When an F atom (in F4W; bonded to W; one of 3 alike) of the adsorbed product of the step WF5* → WF4* + F* (earlier: WF6 dissociates at its bond to F) on clean wurtzite ZnO(10-10) (coverage = 0.75/nm2) is calculated with r2SCAN ΔSCF on r2SCAN+rVV10 geometries (remark: not checked against measurements; the product may have lower forms), the initial-state part of the F 1s shift (relative to F bonded to W in gaseous WF6) is -1.41 eV.

When an F atom (in F4W; bonded to W; F-W 1.93 Å; one of 2 alike) of the adsorbed product of the step WF5* → WF4* + F* (earlier: WF6 dissociates at its bond to F) on bare Ge(100), with buckled dimers (p(2×2)) (coverage 0.78 per nm²) is calculated with r2SCAN ΔSCF on r2SCAN+rVV10 geometries (remark: not checked against measurements; the product may have lower forms), the initial-state part of the F 1s shift (relative to F bonded to W in gaseous WF6) is -2.20 eV.

When an F atom (bonded to N; one of 3 alike) of intact adsorbed NF3 on pristine β-Si$_3$N$_4$(0001) (coverage = 0.67/nm2) is calculated with r2SCAN ΔSCF on r2SCAN+rVV10 geometries (remark: not checked against measurements; the surface is metastable, as it has a lower form; at best metastable, as a reacted form is lower), the initial-state part of the F 1s shift (relative to F bonded to N in gaseous NF3) is 1.58 eV.

We ran r2SCAN ΔSCF on r2SCAN+rVV10 geometries on an F atom (bonded to Mo; F-Mo 1.80 Å; one of 2 alike) of intact adsorbed MoF6 on fluorinated (001) surface of monoclinic HfO$_2$ with a bridging F coverage of 7.6 nm⁻² (coverage = 0.95/nm2) (remark: not checked against measurements; one of several forms of this termination; the surface is metastable, as it has a lower form; partly dissociated, with a bond stretched by over 18%; at best metastable, as a reacted form is lower) and found that its initial-state part of the F 1s shift (relative to F bonded to Mo in gaseous MoF6) is 0.38 eV.